Task: estimate the r2SCAN50 result for orthorhombic BeHg3TeS3 [Amm2, No. 38] (remark: doubtful: it includes the strain energy of another functional's geometry).
Answer: BeHg3Te4–BeHg3S4 mixing energy (Amm2 endmembers as reference) -12.51 meV atom⁻¹